An O atom (bonded to 1 Ti at 2.25 Å and 4 Hf at 2.27 to 2.50 Å; 2.2 Å into the monoclinic HfO2(010) from the electrode's outer plane) in a stack of TiN(001)/m-HfO2(010)/TiN(001) stack was studied in r²SCAN (remark: one small model of the interface; the stack has a lower, rebuilt form), where its ground-state net Bader charge on the oxygen atom equals -1.42 e and its screening charge (electrons gained) on the core-hole atom in bands within roughly 1 eV of EF equals 0.00.
The reaction AsH3(g) + CH3* → AsH2* + CH4(g) (exchange with a surface group; the molecule's H atom bonds to the surface group's C atom, and the rest of the molecule stays on the surface) at a surface In atom on otherwise clean InP(001) with the (2×4) mixed-dimer reconstruction (a neighbouring P bears H, 2.77 nm² cell) was studied in rev-vdW-DF2//r2SCAN+rVV10 (remark: not checked against measurements), where its Ea (relative to the adsorbed state) equals 1.26 eV, its ΔE‡ measured from the infinitely separated reactants equals 1.03 eV, its reverse reaction barrier relative to the adsorbed product state equals 2.14 eV and its ΔE‡_overall, largest rise from any state to a subsequent one, desorption step included equals 1.26 eV.